Calculated properties

With LAK on r²SCAN geometries, we obtain for an O atom (bonded to 1 In, 1 Ga and 1 Zn at 1.87 to 2.04 Å) in InGaZnO4 (amorphous, quench rate = 3 K/ps) (defect-free, melt-quenched sample 2) (remark: such values missed their lab check; a learned potential made the glass) a C_Q (e²qQ/h) of ¹⁷O of 5.30 MHz.